DFT results

Formula  Case  Theory  Remark  Result
H-covered Si(111) with one adatom bound to each topmost Si  etch step (*Si)SiBr3 + HBr(g) → *SiH + SiBr4(g) (HBr breaking the last Si-Si back bond; once the site has reacted with 2 HBr), 1.15 nm² cell  rev-vdW-DF2//r2SCAN+rVV10  r2SCAN+rVV10 missed its lab check on barriers  E_act (adsorbed reactants → TS) 1.35 eV; E_TS (relative to separated reactants) 1.12 eV; overall E_a (max. rise from any state to a later one, incl. desorption) 1.35 eV
Ir(111) (clean surface)  surface Ir atom (bonded to 9 Ir, and to Ta of the adsorbate; 0.1 Å above the adsorbate-free surface's top heavy atom) beside intact adsorbed Ta(NtBu)(NEt2)3, coverage 0.63 per nm²  r2SCAN+rVV10  -  shortest Ir–Ir bond length 2.68 angstrom; length of the longest iridium–iridium bond 2.87 angstrom; r(Ir_surf–Ta_ads) 2.54 angstrom